Simulation summary

- FeSi-type RuSi [P213, no. 198], sodium interstitial defect: DFT-r2SCAN (remark: this charge state isn't settled) distance between Na and its nearest neighbor Si in the +1 charge state 2.27 angstrom